| compound | system | functional | remark | result |
|---|---|---|---|---|
| a-InGaO (In:Ga = 1:5) | Ga atom (bonded to 4 O; 3.52 Å from the defect) at interstitial H (charge +1; as a hydroxyl; nearest metals Ga at 2.3 Å, Ga at 2.5 Å, In at 2.8 Å, Ga at 2.8 Å and In at 3.3 Å) | r²SCAN | such values missed their lab check; a learned potential made the glass; includes a lasting rearrangement of the glass | ⁷¹Ga quadrupolar coupling constant C_Q 17.7 MHz; electric-field-gradient (EFG) asymmetry η 0.79 |
| a-GaZnO (Ga:Zn = 2:1) | Ga atom (bonded to 4 O; 3.16 Å from the defect) at interstitial H (charge -1; as H on metal; nearest metals Zn at 1.7 Å, Ga at 1.7 Å, Ga at 3.2 Å, Ga at 3.3 Å and Ga at 3.4 Å) | r²SCAN | such values missed their lab check; a learned potential made the glass; usually not the lowest form at this charge; includes a lasting rearrangement of the glass | ⁷¹Ga quadrupolar coupling constant C_Q -11.2 MHz; electric-field-gradient (EFG) asymmetry η 0.59 |
| amorphous In-Ga oxide (In:Ga = 1:2) | Ga atom (neighbours O at 1.91, 1.93, 1.94, 2.03, 2.09 and 2.20 Å; nearest metal Ga at 2.78 Å; 3.76 Å from the defect) at an O vacancy (charge +2; the missing O was bonded to 3 Ga; nearest metals Ga at 1.9 Å, Ga at 2.2 Å, Ga at 2.6 Å, In at 2.8 Å and Ga at 3.1 Å) | LAK on r²SCAN geometries | such values missed their lab check; a learned potential made the glass; includes a lasting rearrangement of the glass | ⁷¹Ga quadrupolar coupling constant C_Q -18.6 MHz; electric-field-gradient (EFG) asymmetry η 0.63 |
| amorphous In-Ga-Zn-O (In:Ga:Zn = 1:4:1) | Ga atom (bonded to 4 O; 3.68 Å from the defect) at an O vacancy holding one H (charge +1; as H on metal; the missing O was bonded to 1 In and 2 Ga; nearest metals Ga at 2.1 Å, In at 2.5 Å, Ga at 2.6 Å, Ga at 3.2 Å and Ga at 3.4 Å) | r²SCAN | such values missed their lab check; a learned potential made the glass | ⁷¹Ga quadrupolar coupling constant C_Q 20.2 MHz; electric-field-gradient (EFG) asymmetry η 0.66 |
| a-GaZnO (Ga:Zn = 5:1) | Ga atom (bonded to 5 O; 1.99 Å from the defect) at an O vacancy with two H 2.7 and 4.2 Å away (charge +2; as one H on metal and a hydroxyl; the missing O was bonded to 3 Ga; the metals nearest to the vacant site are Ga at 2.0 Å, Ga at 2.1 Å, Ga at 2.4 Å, Ga at 2.8 Å and Ga at 3.4 Å) | LAK on r²SCAN geometries | such values missed their lab check; a learned potential made the glass | ⁷¹Ga quadrupolar coupling constant C_Q -10.9 MHz |
| a-Ga2O3 | Ga atom (bonded to 3 O and 1 H; to 4 O without the defect; 1.70 Å from the defect) at an O vacancy holding one H (charge +1; as H on metal; the missing O was bonded to 3 Ga; nearest metals Ga at 1.7 Å, Ga at 1.9 Å, Ga at 2.8 Å, Ga at 2.9 Å and Ga at 3.2 Å) | HSE06 on r²SCAN geometries | such values missed their lab check; a learned potential made the glass | ⁷¹Ga quadrupolar coupling constant C_Q 30.2 MHz |